Within HSE06, a (010)-oriented Ca1 Rh1 Zn1 surface (Pnma) (8.7 Å slab) (remark: doubtful: it includes the strain energy of another functional's geometry) is found to have a γ_surf of 1.0 J m⁻².

Pt_Ag in Ag3 N1 O3 Se1 (R3c) (1/12 substitution) was studied in HSE06, where its substitution energy E_sub equals 1.6 eV.

Neutral V_P (site 2 of 2) in Al6 As4 Ga1 P3 (P1̄) (28-atom supercell, referenced to the pure elements) was studied in PET-MAD-S 1.6 (machine-learned potential), where its formation enthalpy equals 0.6 eV.

Within rVV10, neutral V_I in Br2 I1 Zr1 (Cmcm) (32-atom supercell) (remark: doubtful: the cells may differ in a second way, such as a distortion that only some of them made, so their differences needn't come from the stated change) is found to have a N(E) within ~0.4 eV of EF of 0.693 states/eV per atom.

Within LDA, copper selenate (CuSeO₄) (P1̄) (remark: doubtful) is found to have a maximum site-projected spin moment of 0.535 μ_B. Measurements on CuSeO4 (Pnma) find an ordered moment of 0.9 μB (for Cu, 7.2 K).

a (112̄0)-oriented ordered Cd₀.₅Hg₀.₅O surface (R3̄m) (5.2 Å slab) was studied in SOGGA, where its IP equals 5.2 eV.

Within r2SCAN, neutral V_H in sodium bifluoride (NaHF₂) (Pnnm) (32-atom supercell) is found to have a net spin magnetization integrated over the cell of 1 μ_B and a maximum site-projected spin moment of 0.459 μ_B.

Within optB86b-vdW, In substituting for Cd (next to 4 Te) in Cd3Hg2Se2Te3 (Cm) (1 in 9) is found to have a theoretical E_LUMO − E_HOMO of 0.000 eV.

Ba7 O16 Pb1 Si4 (Pm) was studied in r2SCAN (remark: doubtful), where its directional harmonic mean hole mass ⟨1/mh*⟩⁻¹ equals 5.060 mₑ.

Within WC, a (010)-oriented Cu1 Rh5 surface (C2/m) (5.6 Å slab) is found to have a N(E) within ~0.2 eV of EF of 1.860 states/eV per atom.

Within r2SCAN, a (010) thin film of Cu1 O4 Ru1 (film thickness ca. 9 Å, Miller indices {100} in the underlying tetragonal lattice, S substitution at the outermost O positions) is found to have a work function of 6.2 eV.

Se_F in Cs3 F1 O4 S1 (P4̄3m) (1/4 substitution) was studied in CAM-B3LYP (remark: doubtful: differences from other cells or methods may come from unequal k-meshes, smearings or other settings), where its maximum site-projected spin moment equals 0.538 μ_B.